Compound & Symmetry & Functional & Volume [Å³/atom] \\
\hline
orthorhombic Cu2BeGeSe4 & Ama2, no. 40 & DFT-PBEsol & 20 \\